## beta-NiZn (space group Pm-3m, cubic)
LDA results
electronic density of states near the Fermi level (within about 0.2 eV): 0.549 states/eV per atom
Fermi velocity averaged over the Fermi surface: 4.707 10⁵ m/s
C11: 180.3 GPa
C12: 196.1 GPa
C44: 130.2 GPa

## LaIr5 (space group P6/mmm, hexagonal)
LAK results
electronic density of states near the Fermi level (within about 0.2 eV): 1.150 states/eV per atom